According to r2SCAN, the 189Os Mössbauer spectrum of BaOsTeO₆ [P312, #149] has a δ(Os) relative to the ¹⁸⁹Ir source of 0.67 mm/s.
According to r2SCAN, ScVFe₂ [P4/mmm, #123] has an average atomic basin volume of scandium from Bader analysis of 11.2 Å³, an average atomic basin volume of vanadium from Bader analysis of 11.2 Å³ and an average atomic basin volume of iron from Bader analysis of 17.9 Å³.
According to HSE06, Ac₂CrTeO₈ [P1̄, #2] has a calculated minimum direct energy gap of 2.41 eV and a calculated band gap in the presence of spin-orbit coupling of 2.41 eV.
At the r²SCAN+rVV10 shifted to the HSE06 gap level, TlPbInBr₆ [P3̄1c, #163] shows a threshold energy for direct absorption of 1 per micrometer of 3.44 eV, a calculated onset energy in excess of the band gap Eg of 0.36 eV, a threshold energy for direct absorption of 10 per micrometer of 3.57 eV, a linear absorption coefficient (direct transitions, 589 nm) of 0.00 per μm and an ideal PCE at 0.5 μm absorber thickness (direct transitions only) of 1.4 %.